Calculated properties

[r2SCAN+rVV10] bare w-ZnO(10-10), Si atom (in C3H9Si; bonded to 3 C, and to O of the surface) of reacted SiMe3Cl (split into C3H9Si (on O) and Cl (on Zn)), coverage 0.75 per nm² (remark: other products may be lower): minimum Si–C bond length = 1.86 Å, Si-C bond length (max) = 1.88 Å, adsorbate–substrate bond distance d(Si–O) = 1.70 Å, height h above the top non-H atom of the adsorbate-free slab = 1.8 Å
[DFT (PBEsol)] tetragonal P42/nmc ZrO2 with Be substituting 3.12% of the cation sites and charge-compensating vacancies on 1.56% of the O sites, clamped to the polar phase's (001) plane at 0% biaxial strain, in its own lowest orientation, one quasi-random Zr31BeO63 cell (remark: the same calculation in r2SCAN+rVV10 missed its lab check): ΔE vs. polar Pca21 film = -0.3 meV per formula unit
[hybrid DFT (HSE06)] substitutional Cd on the W site in freestanding 2H-WS2 monolayer (remark: a lower bound, as the guest's own compounds aren't counted; not checked against measurements): E_form (neutral, W-rich, hcp Cd reservoir) = 6.30 eV, E_form (neutral, S-rich, hcp Cd reservoir) = 3.55 eV
[ωB97M-V/SMD//B3LYP-D4] first intermediate in the aqueous cleavage of the Si-Si bond of Si(OH)2-Si on an edge of a ten-atom cage cut from silicon and capped with H, as on a (100) face (a cluster model of silicon) by water (helped by H3PO4), 3 further explicit waters, etchant at 1 mol/L, associative path; at this point: adduct: WBI of the Si–Si bond to the leaving group = 0.79, IAO atomic charge at the Si centre = 1.19 e, charge of the departing Si atom in the intrinsic atomic orbital basis = -0.14 e
[r2SCAN+rVV10] otherwise hydrogen-terminated Ge(001) 2x1 surface, reaction SiF4(g) → SiF3* + F* (dissociative adsorption) at the two atoms of one dimer (bare Ge and bare Ge), 2.56 nm² cell (remark: this method missed its lab check on barriers): energy barrier measured from the adsorbed state = 0.64 eV, TS energy vs. separated reactants = 0.34 eV, backward reaction barrier = 0.99 eV, overall energy barrier (largest rise from any state to a later one) = 0.64 eV
[PBEsol ΔSCF on r2SCAN+rVV10 geometries] bare monoclinic-phase HfO2 (001) substrate, Al atom (in C4H10Al; bonded to 2 C, and to 2 O of the surface) of reacted AlEt3 (split into C4H10Al (on Hf and O) and C2H5 (on Hf)), coverage 0.95 per nm² (remark: its lab check passed, but had no case like this; the surface is metastable, as it has a lower form; its calibration, in a metal, may not carry over; other products may be lower): E_B(Al 2p3/2) (adsorbate-free surface E_vac = 0, calibrated to one experimental line) = 78.44 eV
[binary-encounter-Bethe (BEB) theory on G0W0 levels//ωB97X-D3(BJ)] gaseous GeCl(NH2)3, name: triaminochlorogermane (remark: this method missed its lab check): total electron-impact ionization cross section at the peak = 14.9 Å²
[r2SCAN+rVV10 on rev-vdW-DF2 geometries] bare AlN(10-10), ordered monolayer of the carboxylic acid C12H25NO2 (R-COOH → RCOO* + H*, R = 11-aminoundecyl, H* on a surface anion) (remark: not checked against measurements; a small difference, which magnifies errors): ΔE per added molecule (2.59 → 3.24 molecules/nm², ΔE < 0 favorable) = -5.9 eV, ΔE per added molecule (3.24 → 4.32 molecules/nm², ΔE < 0 favorable) = -3.3 eV
[a mean-field microkinetic model on RPBE//rev-vdW-DF2 (worse than guessing on published processes)] thermal ALD of RhSi on Si-terminated MnP-type RhSi(011) (axes b < a < c) from Rh(CH2CHCH2)3, then Si3H8, doses: 10 Pa for 2 s then 100 Pa for 10 s, with 5 s purges (remark: this model missed its lab check; growth from the precursor alone may be false; the precursor already loosens a ligand as it lands; the model has no sink for the precursor's carbon, so any that stays limits growth; no growth of RhSi; that may be false, as this functional puts deposition too far uphill): net GPC (Rh, 100 °C) = 0.026 atoms/nm², net GPC (Si, 100 °C) = 0.026 atoms/nm²
[LC-ωPBE-D3(BJ)/SMD//B3LYP-D4 with no outer waters] aqueous conversion of [TiO(C2H6O2)(H2O)3]²⁺ (distorted octahedral, singlet, ligand bound by 2 alcohol OH, protonated at coordinated alcohol O ×2) to [Ti(C2H5O2)(OH)(H2O)4]²⁺ (octahedral, singlet, ligand bound by 1 alcohol O, protonated at alcohol O), balanced by liquid water; ligand, in any protonation state: ethylene glycol (remark: not checked against measurements): ΔG° at 25 °C = 17.7 kJ mol⁻¹
[LAK on r2SCAN geometries] amorphous phase of In-Ga-Zn-O with 2:1:2 cation stoichiometry, O atom (of a hydroxyl; neighbours Zn at 2.03 Å (which has 5 O), Zn at 2.20 Å (4 O), In at 2.28 Å (5 O); H at 0.968 Å; 0.97 Å from the defect) at interstitial H (charge +1; as a hydroxyl; nearest metals Zn at 2.5 Å, Zn at 2.6 Å, In at 2.8 Å, In at 2.8 Å and In at 3.2 Å) (remark: such values missed their lab check; a learned potential made the glass; includes a lasting rearrangement of the glass): ¹⁷O quadrupolar coupling constant C_Q = -6.20 MHz, asymmetry parameter η of the electric field gradient tensor = 0.45
[DFT (r2SCAN)] hafnon (HfO4Si), boron–lanthanum complex (B_Si–La_Hf), in its lowest form at each charge (remark: the supercell may bias an open shell's anisotropy; not checked against measurements): lowest principal elastic dipole moment at charge -1 and E_F = E_v (positive sign: defect expands the lattice) = 14.7 eV, intermediate principal value of the elastic dipole tensor (positive = expansive) for charge state -1, Fermi level at the VBM = 16.0 eV, largest principal value of the elastic dipole tensor in charge state -1 with the Fermi level at the VBM (positive for lattice expansion) = 17.9 eV
[DFT (r2SCAN)] zinc blende AsGa (space group #216), gallium-site vanadium, in its lowest form at each charge (remark: one charge would lose its carrier to a band): (0/−1) CTL above the VBM = 1.16 eV, pressure derivative of the (0/-1) level position above the valence-band maximum = 13 meV/GPa, pressure coefficient of E_C − ε(0/-1) = 98 meV/GPa
[r2SCAN ΔSCF] amorphous In-Ga mixed oxide with a molar In-to-Ga ratio of 1:1, Ga atom (with a share of the trapped electrons; neighbours O at 1.86, 1.89 and 1.95 Å; nearest metal In at 2.95 Å; 1.62 Å from the defect) at an O vacancy (charge 0; the missing O was bonded to 2 In and 1 Ga; nearest metals Ga at 1.6 Å, In at 2.0 Å, In at 2.3 Å, In at 3.6 Å and In at 3.7 Å) (remark: not checked against measurements; a learned potential made the glass): Ga 2p core-level binding energy shift relative to the Ga average in the defect-free film = -0.43 eV
[LAK on r2SCAN geometries] amorphous phase of In-Ga-Zn-O with 4:1:1 cation stoichiometry, In atom (bonded to 5 O at 2.12 to 2.22 Å), defect-free, quenched sample 7 (remark: such values missed their lab check, which had only other elements; a learned potential made the glass): ¹¹⁵In quadrupole coupling C_Q (eQV_zz/h) = 118 MHz
[r2SCAN+rVV10] unpassivated silicon (100) in the p(2×2) tilted-dimer structure, surface Si atom (bonded to 3 Si, and to O of the adsorbate; 0.3 Å below the adsorbate-free surface's top heavy atom; one of 2 alike) beside reacted MoO2Cl2 (split into ClMoO2 (on Si) and Cl (on Si)), coverage 0.85 per nm² (remark: other products may be lower): shortest Si–Si bond length = 2.36 Å, d_max(Si–Si) = 2.40 Å, Si–O bond length to the adsorbate = 1.70 Å